According to CAM-B3LYP, orthorhombic ordered In0.25Al0.75As0.25Sb0.75 (Amm2) has a calculated band gap of 3.39 eV.
According to DFT (r2SCAN), trigonal ordered Rb0.5K0.5ZnAs (P-3m1) has a calculated band gap of 0.77 eV.